{"compound": "CsAcSe2", "space_group": "P63/mmc", "system": "+1.6% biaxial strain in the (11-20) plane", "method": "DFT-r2SCAN", "frequency of the lowest Γ-point optical mode (negative values denote imaginary frequencies) [cm⁻¹]": 23.42, "average high-frequency dielectric constant": 4.415, "n∞ (orientational average)": 2.101}
{"compound": "tetragonal AgMg₂Sc", "space_group": "P4mm", "method": "DFT-PBEsol", "product of resistivity and electron mean free path, averaged over directions [10⁻¹⁶ Ω m²]": 13.76, "(ρλ)_ab [10⁻¹⁶ Ω m²]": 13.97, "ρλ along the c-axis [10⁻¹⁶ Ω m²]": 13.35, "isotropic Poisson ratio (VRH)": 0.290, "longitudinal sound speed in the polycrystalline material [km/s]": 4.735, "vt (polycrystal) [km/s]": 2.573}
{"compound": "orthorhombic HfN₃Zr₂", "space_group": "Immm", "system": "lattice parameters set to Zr₂NbN₃ values", "method": "DFT-r2SCAN", "average nearest-neighbor distance ⟨dNN⟩ [angstrom]": 2.244, "mean distance d_avg of the 6 nearest atoms from the Hf site [angstrom]": 2.239}
{"compound": "Mg3S2Se", "space_group": "Cc", "method": "SCAN+rVV10", "calculated Eg [eV]": 3.7}
{"compound": "monoclinic CoCrCu₂O₄", "space_group": "C2/m", "system": "+2.4% biaxial (001) strain at constant perpendicular cell length", "method": "HISS", "max. atomic spin moment ms [Bohr magnetons]": 2.627, "elastic strain energy [meV per atom]": 13.85, "direction-averaged in-plane stress σip (positive for tension) [GPa]": 8.615}
{"compound": "SnSiO4", "space_group": "P2/c", "method": "rigid-ion Morse (force field)", "bulk modulus B [GPa]": 123}
{"compound": "cubic FeTeTi", "space_group": "F-43m", "method": "PBEsol+DMFT", "max. long-lived d moment (PM state) [Bohr magnetons]": 0.040, "largest instantaneous d-shell moment m_inst [Bohr magnetons]": 1.639}
{"compound": "orthorhombic AlNbO₄", "space_group": "Cmmm", "system": "+3% axial strain along [100] at fixed cross-section", "method": "DFT-HSE06", "average nearest-neighbor distance ⟨dNN⟩ [angstrom]": 1.957, "minimum first-shell coordination distance d_min of Nb [angstrom]": 1.973, "maximum distance from Nb to its first-shell neighbors [angstrom]": 1.999}
{"compound": "Cd4Zn2Se5Te", "space_group": "P3m1", "system": "at 1.5 GPa", "method": "DFT-r2SCAN", "cell length a [angstrom]": 4.219, "lattice parameter c [angstrom]": 21.04, "calculated density [g/cm3]": 5.647, "average nearest-neighbor distance ⟨dNN⟩ [angstrom]": 2.572, "minimum first-shell coordination distance d_min of Se [angstrom]": 2.445, "maximum distance from Se to its first-shell neighbors [angstrom]": 2.632}
{"compound": "cubic F₆GeSr", "space_group": "Fm-3m", "method": "DFT-r2SCAN", "remark": "doubtful", "harmonic average of the effective mass of holes over crystal directions [m_e]": 6.629}
{"compound": "tetragonal BLuPtRh₂", "space_group": "P4/mmm", "method": "AM05", "electronic DOS in a window of about ±0.2 eV centered on the Fermi energy [states/eV per atom]": 0.058}
{"compound": "In6AlN6Sb", "space_group": "R3m", "method": "DFT-HSE06", "volume [Å³/atom]": 17}
{"compound": "hexagonal F₂IK", "space_group": "P6₃/mmc", "method": "DFT-r2SCAN", "frequency of the lowest Γ-point optical mode (negative values denote imaginary frequencies) [cm⁻¹]": -33.46}
{"compound": "orthorhombic AlAs₅Ga₃In", "space_group": "Imm2", "method": "DFT-PBEsol", "bulk modulus B [GPa]": 67}
{"compound": "monoclinic IrRu₂V₃", "space_group": "C2/m", "method": "RPA@r2SCAN", "formation enthalpy [eV/atom]": -0.3}
{"compound": "tetragonal Ag₂GaInTe₄", "space_group": "I-42m", "method": "DFT-PBEsol", "volume [Å³/atom]": 31}
{"compound": "orthorhombic At₂H₄KLi₅", "space_group": "C222", "method": "optB88-vdW", "electron effective mass m* [m_e]": 0.68}
{"compound": "TaNbMo2C2", "space_group": "P3m1", "method": "DFT-PBEsol", "intrinsic resistivity at 300 K [μΩ cm]": 12}
{"compound": "monoclinic AuMnO₂", "space_group": "C2/m", "method": "DFT (LDA)", "remark": "not the ground state", "electronic DOS in a window of about ±0.2 eV centered on the Fermi energy [states/eV per atom]": 0.217, "average electron speed at the Fermi level [10⁵ m/s]": 2.195, "spin polarisation in the vicinity of the Fermi level [%]": -2.83, "max. atomic spin moment ms [Bohr magnetons]": 3.145}
{"compound": "tetragonal MgNi₃WZn", "space_group": "I4/mmm", "method": "DFT-HSE06", "calculated Eg [eV]": 0.0}
{"compound": "monoclinic Ge₂S₃Sn₂Te", "space_group": "Pm", "method": "r2SCAN+rVV10", "calculated density [g/cm3]": 5.034, "average nearest-neighbor distance ⟨dNN⟩ [angstrom]": 2.551, "cell length a [angstrom]": 4.722, "b [angstrom]": 3.900, "lattice parameter c [angstrom]": 10.86, "conventional unit cell angle β [degrees]": 90.23}
{"compound": "SrO2", "space_group": "Cmcm", "system": "+2.25% uniaxial strain along [001], other dimensions held", "method": "GW (G₀W₀@HSE06)", "calculated Eg [eV]": 5.8}
{"compound": "trigonal GaSbSi", "space_group": "P-3m1", "system": "lattice parameters set to GaGeSb values", "method": "MS1", "calculated Eg [eV]": 0.0}
{"compound": "CdGa2SiO6", "space_group": "R3", "method": "DFT-HSE06", "calculated Eg [eV]": 4.2}